formula	case	method	remark	result
Al<sub>0.75</sub>Sc<sub>0.25</sub>N in the flat-layer P6_3/mmc-type hexagonal structure (planarity imposed), with Zn on 2.08% and Hf on 2.08% of cation sites	fully relaxed Al<sub>34</sub>Sc<sub>12</sub>HfZnN<sub>48</sub> supercell, one special quasi-random structure	PBEsol	the same calculation in HSE06 missed its lab check	computed E<sub>gap</sub> (counting any defect levels) 1.82 eV
m-ZrO<sub>2</sub>	Cl<sub>O</sub>–Va<sub>O</sub> pair, -1 charge state, on the oxygen site with 3 zirconium neighbors between 2.05 and 2.16 Å	r²SCAN	such values missed their lab check	initial-state O 1s ΔBE referenced to the defect-free host (1 atom, distance to defect center 3.4 Å, algebraic minimum over 2 nonequivalent sites at that distance) -0.23 eV; initial-state O 1s core-level shift (CLS, binding-energy scale) from pristine bulk for one atom in the shell 3.4 Å from the defect center, higher in value of the shell's 2 site classes 0.01 eV; O 1s binding energy shift relative to defect-free bulk in the initial-state approximation (single atom 3.6 Å from the defect centre) 0.07 eV; O 1s binding energy shift relative to defect-free bulk in the initial-state approximation (single atom 3.8 Å from the defect centre) -0.07 eV; O 1s binding energy shift relative to defect-free bulk in the initial-state approximation (single atom 5.6 Å from the defect centre) -0.28 eV
single adatom of W on Cu(111) with one quarter of its top-layer sites taken by Al	-	RPBE	the same calculation in r2SCAN+rVV10 missed its lab check on metal adatoms; functionals disagree on its spin; the added element's arrangement is assumed	E<sub>ads</sub> (vs. isolated atom, negative = bound) -2.873 eV
O vacancy near the interface of SiO<sub>2</sub>-on-Si(001) (structure model 3)	0.9 Å into the Si from interface 1, total charge 0, reaction: Si-Si + H2O → Si-OH + H-Si	HISS + transition-state theory with a kT/h prefactor	one path at one site in one model; the bonds that change differ from those named; the reactants have a lower arrangement; not checked against measurements	log10 of the forward rate constant (s⁻¹) from the ZPE-corrected barrier at 125 °C 9.9; log10 of the forward rate constant (s⁻¹) from the ZPE-corrected barrier at 400 °C 11.4